Sn2PtS4Se2 in P-3m1, trigonal by rev-vdW-DF2 -> lattice parameter a 3.705 Å, cell length c 16.89 Å